| Crystal | Symmetry | Case | Functional | Result |
|---|---|---|---|---|
| Al3Nb | I4/mmm | D022 structure, in tension along [110], other stresses relaxed | r²SCAN | lateral strain ε_lat parallel to [001] at 15% axial extension -2.6 %; lateral strain ε_lat parallel to [001] at 17.5% axial extension -3.2 %; lateral strain ε_lat parallel to [001] at 20% axial extension -3.9 %; lateral strain ε_lat parallel to [001] at 22.5% axial extension -4.6 %; lateral strain ε_lat parallel to [001] at 25% axial extension -6.6 % |
| AlN | P6_3mc | ordered alloy with Mn substituting for 1 of 8 Al atoms, wurtzite, charge-neutral Al7MnN8 supercell, space group P3m1, uniaxial tension along [0001], other stress components relaxed | r²SCAN | transverse strain ε⊥ orthogonal to [2-1-10] and the load under an applied tensile strain of 15% -2.1 %; transverse strain ε⊥ orthogonal to [2-1-10] and the load under an applied tensile strain of 16.2% -2.1 %; transverse strain ε⊥ orthogonal to [2-1-10] and the load under an applied tensile strain of 16.7% -2.0 %; transverse strain ε⊥ orthogonal to [2-1-10] and the load under an applied tensile strain of 17.5% -2.0 % |